First-principles data

BeCd4MgS3Te3 [#8] by HSE06 => median optical transition energy 5.881 eV
Ta3NbRu4 intermetallic [#139] by PBEsol => calculated bandgap 0.00 eV
ScIrAl2 [Cmcm], (001) surface, 14.0 Å film by SevenNet-0 (machine-learned potential) => γ_surf 1.28 J m-2
ZrPd7As2 [I4/mmm], (100) surface, 6.1 Å film by r2SCAN => work function Φ 4.46 eV
LaBr2, Cl substituting for Br in a sheet, 1 in 24 by r2SCAN (remark: doubtful: the cells may differ in a second way, such as a distortion that only some of them made, so their differences needn't come from the stated change) => work function Φ 4.00 eV
L12 TaRh3 [Pm-3m], Mn substituting for Ta, 1 in 8 by PBEsol => electronic DOS in a window of about ±0.4 eV centered on the Fermi energy 0.721 states/eV per atom, spin polarization ratio near the Fermi energy 11.06 %, total spin moment m_s of the cell 3.236 μ_B, maximum spin magnetic moment on a single atom 3.415 μ_B
Ca2Pd6Sn intermetallic [#147], neutral Pd vacancy (V_{Pd}), 27-atom simulation cell, with respect to the elemental phases by r2SCAN => formation enthalpy 1.27 eV
Sc6PTe3Se2 [C2/m], neutral Te-on-Se antisite, 36-atom cell, from the pure elements by r2SCAN => formation enthalpy 1.21 eV
Ba4Sn2Bi5 [P2/m] by HISS => electronic DOS in a window of about ±0.4 eV centered on the Fermi energy 0.345 states/eV per atom
GeBiSbTe4 [#6] by r2SCAN+rVV10 => directionally averaged hole effective mass (harmonic mean) 0.570 m0
(0001)-oriented Ni3Sn-type InNi3 surface, d_slab = 10.4 Å by r2SCAN => electronic DOS in a window of about ±0.2 eV centered on the Fermi energy 0.895 states/eV per atom, spin polarization ratio near the Fermi energy -59.12 %, maximum spin magnetic moment on a single atom 0.530 μ_B
barium copper gold oxide (Ba2CuAuO4) [#123], neutral Cu vacancy (V_{Cu}), supercell of 32 atoms by r2SCAN => maximum spin magnetic moment on a single atom 0.255 μ_B
tantalum vanadium tungsten carbide (Ta4V5WC5) [#156], Zr substitutional on Ta (Zr_{Ta}) (site 2 of 4), doped with 25% zirconium by r2SCAN => unit cell dimension a 3.024 Å, unit-cell parameter c 23.63 Å, mean dopant–neighbour distance over the 3 closest atoms 2.263 Å, ΔV_atom/V_atom 2.032 %
TaNb2W2Mo intermetallic, (100)-oriented slab, ca. 10 Å thick, in the ordered crystal's own setting, outermost Mo sites occupied by Co by PBEsol => work function Φ 3.89 eV
Si2SeS [P1] by HSE06 (remark: doubtful: it includes the strain energy of another functional's geometry) => enthalpy of formation -0.40 eV per atom
Al4InP3Sb2 [#8] by r2SCAN => unit cell dimension a 13.54 Å, b-axis lattice constant 4.129 Å, unit-cell parameter c 10.09 Å